monoclinic CI₃F₃Ge [#12]; rVV10; effective mass of electrons 1.06 mₑ
CsKTeSe [P3m1], +2.4% uniaxial strain along [11-20], other dimensions held; DFT (PBEsol); effective mass of electrons 0.29 mₑ
cubic Li₂PtF₆ [#225]; OFR2; effective mass of electrons 1.25 mₑ
orthorhombic MgInBr₃ [#62]; DFT (PBEsol); effective mass of electrons 0.50 mₑ
TeAsI [P21/m], +2.4% biaxial strain in the (100) plane, other dimensions held; rev-vdW-DF2 (remark: doubtful); effective mass of electrons 0.19 mₑ
C13H11Br2N2Sb [Cm]; hybrid DFT (HSE06) (remark: doubtful); effective mass of electrons 3.20 mₑ
monoclinic CdHg₃Mg₄S₂Se₆ [#8], [010] axis strained uniaxially by +2%; DFT (r2SCAN); effective mass of electrons 0.11 mₑ
orthorhombic Mg₂Pb₃Se₄Te [#44]; DFT (LDA); effective mass of electrons 0.66 mₑ
rhombohedral Ca₂InSbO₆ [#146]; PBEsol+D3(BJ); effective mass of electrons 0.43 mₑ
rhombohedral Ga₂AlB₂P₅ [#160], +2% strain along the [0001] axis, no transverse cell relaxation; DFT (r2SCAN); effective mass of electrons 0.37 mₑ
tetragonal AgLi₂PSe₄ [#121]; DFT (PBEsol); effective mass of electrons 0.40 mₑ
BaCaHf2O6 [Amm2]; vdW-DF-C09; effective mass of electrons 0.65 mₑ